Calculated properties

Task: estimate the r2SCAN+rVV10 result for Rb2PtCl6(111)/Sb2TeSe2(0001).
Answer: work of separation 0.238 J/m² and shortest distance across 3.60 Å

Task: estimate the r2SCAN+rVV10 result for I4/mmm HfH2(101) on P63mc AlN(11-20) (remark: this method failed a lab check: work of separation).
Answer: work of separation 1.68 J/m²